First-principles data

We ran LAK ΔSCF on r2SCAN geometries on an In atom (with a share of the trapped electrons; neighbours O at 2.11, 2.25, 2.34 and 2.50 Å; nearest metal In at 3.25 Å; 2.19 Å from the defect) at an O vacancy (charge 0; the missing O was bonded to 1 In, 1 Ga and 1 Zn; nearest metals Zn at 2.2 Å, In at 2.2 Å, Ga at 2.6 Å, Zn at 3.2 Å and Zn at 3.3 Å) in a-InGaZnO$_{4}$ at a low density of 5.53 g/cm³ (remark: not checked against measurements; a learned potential made the glass; it may ionize in a larger cell) and found that its ΔBE(In 3d) relative to the In mean in the defect-free film is -1.30 eV.